DFT results

crystal & symmetry & case & method & result \\
\hline
Sr3CoSn5 & Cmcm & no spin & DFT-r2SCAN & density 5.83 g/cm³; cohesive energy 3.31 eV/atom; states at Fermi level 0.253 per eV per atom \\
SrMg7Hg8Zn16Se32 & P-42m & - & HSEsol & calculated band gap 1.86 eV \\
ZnAl2GeN4 & I-42m & (103) slab & DFT-r2SCAN & surface energy 2.66 J/m2 \\
Fe8Ni & C2/m & (31-1) surface & DFT-r2SCAN & work function 4.03 eV \\
Ba3Ce2O7 & I4/mmm & - & DFT-r2SCAN & volume 18.4 Å³/atom \\
Bi3SbS6 & P-1 & no spin & r2SCAN+rVV10 & calculated band gap 1.47 eV \\
TiGaGe & Cmcm & (151) slab & DFT-r2SCAN & work function 4.09 eV \\
ScWSi & P-62m & (11-20) surface & DFT (LDA) & surface energy 2.37 J/m2 \\